Calculated properties

- Ba₃Te₄O₁₁ [No. 2]: G₀W₀@r²SCAN (with r²SCAN's spin-orbit coupling added) computed lowest direct G₀W₀ quasiparticle gap including SOC 5.22 eV, computed energy of the minimum direct gap above Eg in G₀W₀ with SO coupling 0.06 eV
- MgZn₂S₃ [No. 36]: G₀W₀@r²SCAN (with r²SCAN's spin-orbit coupling added) computed lowest direct G₀W₀ quasiparticle gap including SOC 4.37 eV, computed energy of the minimum direct gap above Eg in G₀W₀ with SO coupling 0.00 eV
- Bi₆TeO₁₂ [No. 148]: G₀W₀@r²SCAN (with r²SCAN's spin-orbit coupling added) computed lowest direct G₀W₀ quasiparticle gap including SOC 3.89 eV, computed energy of the minimum direct gap above Eg in G₀W₀ with SO coupling 0.21 eV
- SrAu₂SnS₄ [No. 23]: G₀W₀@r²SCAN (with r²SCAN's spin-orbit coupling added) computed lowest direct G₀W₀ quasiparticle gap including SOC 2.72 eV, computed energy of the minimum direct gap above Eg in G₀W₀ with SO coupling 0.55 eV
- Sr3Al3Ge2SbO14 [P321]: G₀W₀@r²SCAN (with r²SCAN's spin-orbit coupling added) computed lowest direct G₀W₀ quasiparticle gap including SOC 6.64 eV, computed energy of the minimum direct gap above Eg in G₀W₀ with SO coupling 0.07 eV
- Cs3VSe4 [I-43m]: G₀W₀@r²SCAN (with r²SCAN's spin-orbit coupling added) computed lowest direct G₀W₀ quasiparticle gap including SOC 2.99 eV, computed energy of the minimum direct gap above Eg in G₀W₀ with SO coupling 0.00 eV
- InSbSe [No. 55]: G₀W₀@r²SCAN (with r²SCAN's spin-orbit coupling added) computed lowest direct G₀W₀ quasiparticle gap including SOC 1.23 eV, computed energy of the minimum direct gap above Eg in G₀W₀ with SO coupling 0.06 eV
- Ba₂Hf₃S₈ [No. 12]: G₀W₀@r²SCAN (with r²SCAN's spin-orbit coupling added) computed lowest direct G₀W₀ quasiparticle gap including SOC 3.17 eV, computed energy of the minimum direct gap above Eg in G₀W₀ with SO coupling 0.07 eV